hydroxyl-covered monoclinic HfO2(-111) with OH densities of 2.3 nm⁻² (terminal) and 2.3 nm⁻² (bridging), C atom (bonded to 3 H and Si; C-Si 1.85 Å) of intact adsorbed SiMe2Cl2, 0.76 nm⁻² coverage
functional: PBEsol ΔSCF on r2SCAN+rVV10 geometries
remark: not checked against measurements; partly dissociated, with a bond stretched by over 18%; at best metastable, as a reacted form is lower
core-level C 1s binding-energy shift (relative to C bonded to 3 H and Si in gaseous SiMe2Cl2): -1.25 eV

α-cristobalite SiO2(101) with 4.9 Q³ silanols/nm², C atom (in C4H11NSi; bonded to 3 H and N) of the adsorbed product of the step O-SiMe2(NMe2)* + H → O-SiMe2(NMeCH2)* + H2 (earlier: SiMe2(NMe2)2 binds at O-H and loses NMe2 as HNMe2), 0.61 nm⁻² coverage
functional: HSE06 ΔSCF on r2SCAN+rVV10 geometries
remark: not checked against measurements; the product may have lower forms
C 1s core-electron binding energy shift (ΔCEBE) from C with 3 H and one N as bonded neighbors in an isolated Me2Si(NMe2)2 molecule: 0.23 eV

pristine (0001) facet of α-phase Al2O3, C atom (in C11H10Co2O5; bonded to O and Co; one of 5 alike) of the adsorbed product of the step CCTBA → CO* + C11H10Co2O5* (CCTBA dissociates at its Co-C bond), 0.73 nm⁻² coverage
functional: PBEsol ΔSCF on r2SCAN+rVV10 geometries
remark: not checked against measurements; the product may have lower forms; less sure, as electrons probably drifted into a level that the hole pulls down
core-level C 1s binding-energy shift (relative to C bonded to O and Co in gaseous CCTBA, a mean over 6 such atoms): -1.04 eV